First-principles data

Task: estimate the TPSSh result for MgHgZnSSe2 (Cc).
Answer: energy of mixing from Mg2ZnSSe2 and Hg2ZnSSe2 in the Imm2 structure 1.194 meV/atom